{"compound": "MgSiP2", "space_group": "Pna21, #33", "system": "in the MgSiAs2 lattice", "method": "HSE06@PBE", "computed E_gap [eV]": 2.50, "measured": "unstrained MgSiP2 (chalcopyrite, I-42d): band gap 2.03 eV (298 K, pseudodirect, E perpendicular to c, photoconductivity)"}
{"compound": "SnCdSe2", "system": "atomically thin sheet, uniaxial ε = +0.75% along the shortest lattice translation", "method": "r2SCAN+D3(BJ)", "hole effective mass (harmonic mean over directions) [m0]": 0.680, "E_strain [meV atom⁻¹]": 0.256, "σ2D (uniaxial, tensile positive) [N/m]": 0.224}